DFT results

MnFe2Pd3Ni3 (R32) was studied in AM05 (remark: doubtful: it includes the strain energy of another functional's geometry), where its energy of mixing ΔE_mix (reference states: FePdNi and MnPdNi, both in space group P-6m2) equals -7.354 meV atom⁻¹.